A free-standing 2D crystal of MnSeTe was studied in DFT-LDA (remark: doubtful), where its work function φ equals 4.8 eV.